Formula	Case	Functional	Remark	Result
OH-terminated α-cristobalite SiO₂(101) with 4.9 single Si-OH groups per nm²	band of the O-H stretch of hydrogen-bonded OH bonded to Si (the lower in wavenumber of 2 such; one mode per cell) at the reacting site after the step Al-O-H* + Hf(NMe2)4 → Al-O-Hf(NMe2)3* + HNMe2 (earlier: AlMe3 monomer binds at O-H and loses Me as CH4, then H2O replaces the grafted group's Me with OH, releasing CH4 (twice)), 1.6 nm² surface cell	r2SCAN+rVV10	the product may have lower forms	⟨d⟩ of the stretching bonds 1.062 Å; bond-projected interatomic force constant in Cartesian coordinates 16.1 eV/Å²; length of the H···N hydrogen bond 1.55 Å
NH₂/NH-terminated β-Si₃N₄(0001) (6.0 NH₂ nm⁻², 6.0 NH nm⁻²)	band of the antisymmetric Si-N stretch of NH bonded to two Si (one mode per cell) at the reacting site after the step Ru(dmbd)(CO)3 → Ru(dmbd)(CO)2* + CO (dmbd = 2,3-dimethylbutadiene), 1.5 nm² surface cell	rev-vdW-DF2	the product may have lower forms	⟨d⟩ of the stretching bonds 1.718 Å
bare Ru(0001)	band of the symmetric C-H stretch of CH3 bonded to N (mixed with the symmetric C-H stretch of CH2 bonded to N and Ru; one mode per cell) at the reacting site after the step NMe2* → MeN=CH2* + H* (earlier: NMe2 is adsorbed alone), 1.0 nm² cell	rev-vdW-DF2	the product may have lower forms	⟨d⟩ of the stretching bonds 1.107 Å
amorphous Al2O3 with 7.2 OH per nm²	band of the symmetric Si-C stretch of CH3 bonded to Si (mixed with the Al-O stretch of O bonded to Al and Si; one mode per cell) at the reacting site after the step O-H* + SiMe3(NMe2) → O-SiMe3* + HNMe2, 1.1 nm² cell	PBEsol	one small patch, and a learned potential made the glass; the product may have lower forms	⟨d⟩ of the stretching bonds 1.877 Å